| Compound | Symmetry | Method | Result |
|---|---|---|---|
| orthorhombic La₂Mg₄FePt | Amm2 | DFT-r2SCAN | mean Bader charge (La) 1.09 e; mean Bader charge (Mg) 1.00 e; mean Bader charge (Fe) -2.92 e; mean Bader charge (Pt) -3.24 e |
| monoclinic La₄SbP₂Se | P2/m | r2SCAN+rVV10 | mean Bader charge (La) 1.65 e; mean Bader charge (Sb) -1.59 e; mean Bader charge (P) -1.80 e; mean Bader charge (Se) -1.40 e |
| monoclinic Tl₃Bi₂CrTe₆ | C2/m | r2SCAN+rVV10 | mean Bader charge (Tl) 0.45 e; mean Bader charge (Bi) 0.80 e; mean Bader charge (Cr) 1.05 e; mean Bader charge (Te) -0.67 e |
| hexagonal MgIr₆P₄ | P6̄m2 | DFT-r2SCAN | mean Bader charge (Mg) 1.69 e; mean Bader charge (Ir) -0.28 e; mean Bader charge (P) 0.00 e |